Task: estimate the r²SCAN+rVV10 result for a supported Re_5 cluster on a single layer of MoSe2 (unreacted with the surface) (remark: this method missed its lab check).
Answer: energy of the heaped or upright form less the flat-lying form -1.91 eV

Task: estimate the harmonic transition-state theory on RPBE//rev-vdW-DF2 result for the reaction cyclo[CCCH2CHCCHCHCH]* + O* → cyclo[CCCHCHCCHCHCH]* + OH* on Rh(100).
Answer: log10 of the forward rate constant in s⁻¹ (200 °C, per site at unit coverages) 1.4, log10 of the forward rate constant in s⁻¹ (300 °C, per site at unit coverages) 3.3, log10 of the forward rate constant in s⁻¹ (400 °C, per site at unit coverages) 4.7 and log10 of the backward rate constant in s⁻¹ (300 °C, per site at unit coverages) 3.6

Q: What does r2SCAN give for B replacing C complexed with Sc replacing Si in 4H-SiC (in its lowest form at each charge) (remark: not checked against measurements)?
A: The relaxation volume (charge -1, Fermi level at the valence band top) is 13.5 Å³, the relaxation volume (charge -1, Fermi level at the conduction band bottom) is 13.2 Å³, the slope of the formation energy with tensile biaxial strain in the (001) plane (charge -1, Fermi level at the valence band top) is -328 meV/%, the slope of the formation energy with tensile strain under uniaxial stress along [100] (charge -1, Fermi level at the valence band top, minimum over orientations) is -181 meV/% and the slope of the formation energy with tensile strain under uniaxial stress along [100] (charge -1, Fermi level at the valence band top, maximum over orientations) is -107 meV/%.

Task: estimate the HSE06 ΔSCF on r²SCAN+rVV10 geometries result for a C atom (bonded to H and 2 O, and to O of the surface) of intact adsorbed HCOOH on pristine bixbyite-type In2O3(111) (coverage 0.56 per nm²) (remark: at best metastable, as a reacted form is lower; a bond of the surface opens).
Answer: core-level C 1s binding energy (from the vacuum level of the adsorbate-free surface, calibrated to one measured line) 293.34 eV

Task: estimate the one-shot HSE06 on r²SCAN+rVV10 orbitals and geometries result for an unsupported (0001) film of hexagonal (P-3m1) La2O3, 4 cation layers thick (indexed on a 3.9 × 3.9 × 6.1 Å cell, 2×2 cell, with 3 HCl taken up on each face per 53 Å² cell) (remark: not checked against measurements; the film left that phase as it relaxed, and what it became depends on the search; the phase may yet survive in DFT; sensitive to the arrangement of H; the k-mesh can miss a band edge).
Answer: ionisation energy (face with the higher vacuum level) 7.51 eV, ionisation energy (face with the lower vacuum level) 7.42 eV, electron affinity (face with the higher vacuum level) 2.49 eV, electron affinity (face with the lower vacuum level) 2.39 eV and calculated band gap (counting any surface states) 5.0 eV

Q: What does HSE06 give for interstitial H (charge 0; as H on metal; nearest metals Zn at 1.7 Å, In at 1.9 Å, In at 3.4 Å, In at 3.5 Å and Zn at 3.6 Å) in amorphous multicomponent oxide with In, Ga and Zn cations in a mole ratio of 3:1:1 (remark: not checked against measurements; a learned potential made the glass; the structure isn't a minimum in HSE06)?
A: The energy relative to the mean of the two neighbouring charge states (positive if this form is never stable, counting only the hydride at -1) is 2.53 eV.

Q: What does HSE06 (partly with r²SCAN force constants) + T-matrix and Boltzmann transport give for Se replacing O in tetragonal rutile SnO2 (neutral, Se relaxed off the site, averaged over directions) (remark: the same calculation in r2SCAN missed its lab check)?
A: The lattice thermal conductivity at 300 K (1e17 defects/cm³) is 47.7 W/(m K), the lattice thermal conductivity at 300 K (1e18 defects/cm³) is 47.4 W/(m K), the lattice thermal conductivity at 300 K (1e19 defects/cm³) is 45.0 W/(m K), the lattice thermal conductivity at 300 K (1e20 defects/cm³) is 32.8 W/(m K) and the lattice thermal conductivity at 300 K (1e21 defects/cm³) is 15.0 W/(m K).

Q: What does r2SCAN give for As on N's site next to Zn on Ga's site in wurtzite GaN (space group P63mc) (in its lowest form at each charge) (remark: not checked against measurements)?
A: The transition level above valence band (0/-1) is 1.10 eV, the pressure coefficient of the transition level's height above the valence band (0/-1) is 6 meV/GPa and the pressure coefficient of the transition level's depth below the conduction band (0/-1) is 29 meV/GPa.

Task: estimate the r²SCAN with semicore states result for an O atom (bonded to 4 In at 2.21 to 2.29 Å) in amorphous oxide of In and Zn in the atomic ratio 5:1 (defect-free, quenched sample 7) (remark: such values missed their lab check; a learned potential made the glass).
Answer: quadrupole coupling C_Q of ¹⁷O 2.53 MHz

Task: estimate the HSE06 result for vanadium replacing Al in yttrium aluminum garnet (Al5Y3O12) (on the 16a site with 6 O neighbours at a mean 1.92 Å).
Answer: distance from the V atom to its nearest neighbour, O (charge +2) 1.87 Å, displacement of the V atom from the lattice site (charge +2) 0.00 Å, distance from the V atom to its nearest neighbour, O (charge +1) 1.92 Å, displacement of the V atom from the lattice site (charge +1) 0.00 Å, distance from the V atom to its nearest neighbour, O (charge 0) 1.99 Å and displacement of the V atom from the lattice site (charge 0) 0.00 Å

Q: What does HISS + one-dimensional multiphonon theory with HSE06 coupling give for Al replacing Ga complexed with a Zn vacancy in ZnGaInO4 (space group P2/m) (with its cations ordered, net spin 1 μB at charge -1 and 0 μB at charge -2) (remark: one charge is never the lowest (negative U); the carrier changes its orbital on the way; from an extrapolated curve; near or past the s-wave limit, so it only shows fast capture; such values missed their lab check badly, and real capture can be far faster)?
A: The direct multiphonon capture cross-section at 300 K (hole capture at charge -2) is 2.4e-13 cm².

Task: estimate the RPBE ΔSCF on r²SCAN+rVV10 geometries result for an F atom (bonded to 3 W of the surface; one of 2 alike) of reacted ClF3 (split into Cl (on W) and 3 × F (on W)) on clean W(110) surface (coverage 0.88 per nm²) (remark: not checked against measurements; other products may be lower).
Answer: core-level F 1s binding-energy shift (relative to F bonded to Cl in gaseous ClF3, a mean over 3 such atoms, after adding the adsorbate-free surface's work function) -3.55 eV